First-principles data

Ca6Al2O (C2/m)
functional: DFT-HSE06
calculated bandgap: 0.00 eV